First-principles data

When monoclinic Hf₅As₄ (space group C2/m, No. 12) is calculated with r2SCAN, the net moment is 0.00 μB per atom.
We ran r2SCAN on monoclinic LiSn₄Se₈ (space group C2/m, No. 12) and found that its net moment is 0.00 μB per atom.
When Fr3SbTe3 (space group P213) is calculated with r2SCAN+D4, the net moment is 0.00 μB per atom.
When tetragonal BaMg₃GeN₄ (space group I4/m, No. 87) is calculated with r2SCAN, the net moment is 0.00 μB per atom.